With r2SCAN meta-GGA, we obtain for Fe9Sn (P-1) a magnetic moment per atom of 2.34 Bohr magnetons per atom.

With r2SCAN meta-GGA, we obtain for SrNb2O5 (R3m) (remark: the magnetic order is undecided) a magnetic moment per atom of 0.03 Bohr magnetons per atom.

With r²SCAN+U, we obtain for ZnFeO2 (P-4m2) a magnetic moment per atom of 0.00 Bohr magnetons per atom.

With r2SCAN meta-GGA, we obtain for K6MgSi8 (Pa-3) a magnetic moment per atom of 0.00 Bohr magnetons per atom.

Calculations on Tb2Mo3Si4 (P21/c) with r2SCAN meta-GGA (remark: 4f moments left out) yield a magnetic moment per atom of 0.00 Bohr magnetons per atom.

With r2SCAN meta-GGA, we obtain for Co3Si5 (C2/m) a magnetic moment per atom of 0.00 Bohr magnetons per atom.

Calculations on Mn2Al (I4/mmm) with OFR2 yield a magnetic moment per atom of 0.00 Bohr magnetons per atom.

With r2SCAN meta-GGA, we obtain for SrLa2ZnO5 (P4/ncc) a magnetic moment per atom of 0.00 Bohr magnetons per atom.

Calculations on Ra3SrSi2O8 (P-3m1) with r2SCAN meta-GGA yield a magnetic moment per atom of 0.00 Bohr magnetons per atom.

Calculations on Cr2O3(PO4) (P1) with r²SCAN+U yield a magnetic moment per atom of 0.30 Bohr magnetons per atom.

Calculations on Li7SbTe2 (Imm2) with r2SCAN meta-GGA yield a magnetic moment per atom of 0.00 Bohr magnetons per atom.

With r2SCAN meta-GGA, we obtain for rubidium auride (Pm-3m) a magnetic moment per atom of 0.00 Bohr magnetons per atom.

With r2SCAN meta-GGA, we obtain for Ba2Fe3PdAs4 (Ibam) a magnetic moment per atom of 0.00 Bohr magnetons per atom.

Calculations on Co2IBr3 (P2221) with r²SCAN+U yield a magnetic moment per atom of 0.00 Bohr magnetons per atom.

Calculations on Al2WO5 (C2) with r2SCAN meta-GGA (remark: the magnetic order is undecided) yield a magnetic moment per atom of 0.05 Bohr magnetons per atom.

Calculations on NiAu4S3 (P2) with r²SCAN+rVV10 yield a magnetic moment per atom of 0.00 Bohr magnetons per atom.